YAsTe (Pnma) by DFT-r2SCAN -> magnetic moment 0.00 Bohr magnetons per atom
In7Sb24AsS48 (Cm) by HSE06+D3 -> magnetic moment 0.00 Bohr magnetons per atom
GaBP2 (I-42d) by DFT-r2SCAN -> magnetic moment 0.00 Bohr magnetons per atom
Ag2HgSnSe4 (Pmn21) by HSEsol -> magnetic moment 0.00 Bohr magnetons per atom
Rh3Cu2 (R-3m) by DFT-r2SCAN (remark: the magnetic order is undecided) -> magnetic moment 0.06 Bohr magnetons per atom
Y6Se2S3 (C2/m) by DFT-r2SCAN -> magnetic moment 0.00 Bohr magnetons per atom
Sc16Co24NiIr7 (C2/m) by DFT-r2SCAN -> magnetic moment 0.00 Bohr magnetons per atom
Sc2Se2S (C2/m) by DFT-r2SCAN -> magnetic moment 0.00 Bohr magnetons per atom
Mo3Al4Ge2 (C2) by DFT-r2SCAN -> magnetic moment 0.00 Bohr magnetons per atom
Al4TiO8 (C2/m) by DFT-HSE06 -> magnetic moment 0.00 Bohr magnetons per atom
CoCr2Se4 (C2/m) by r2SCAN+rVV10 -> magnetic moment 0.00 Bohr magnetons per atom
HfGaGe (Cmcm) by r2SCAN+rVV10 -> magnetic moment 0.00 Bohr magnetons per atom
SrPd4Au8 (I4/mmm) by DFT-r2SCAN -> magnetic moment 0.00 Bohr magnetons per atom
ScZr2Sb (I-4) by r2SCAN+rVV10 (remark: the magnetic order is undecided) -> magnetic moment 0.14 Bohr magnetons per atom
Zr5Ge3 (P63/mcm) by DFT-PBEsol -> magnetic moment 0.00 Bohr magnetons per atom
YNi2Ga (Pnma) by r2SCAN+rVV10 -> magnetic moment 0.00 Bohr magnetons per atom
Ca4MnO6 (R-3c) by DFT-r2SCAN -> magnetic moment 0.00 Bohr magnetons per atom
Zr4C3N (R-3m) by DFT-PBEsol -> magnetic moment 0.00 Bohr magnetons per atom
CdAl4Sb4S (R3m) by DFT-r2SCAN -> magnetic moment 0.00 Bohr magnetons per atom
Pt3Bi4Te2 (P31m) by r2SCAN+rVV10 -> magnetic moment 0.00 Bohr magnetons per atom
Hf3Ir4Al8 (Fm-3m) by DFT-r2SCAN -> magnetic moment 0.00 Bohr magnetons per atom
Ti2S3 (C2/m) by r2SCAN+rVV10 (remark: the magnetic order is undecided) -> magnetic moment 0.00 Bohr magnetons per atom
Bi2Si2O7 (C2/m) by DFT-HSE06 -> magnetic moment 0.00 Bohr magnetons per atom
Tl7CuSn8P8S32 (P1) by HSEsol -> magnetic moment 0.00 Bohr magnetons per atom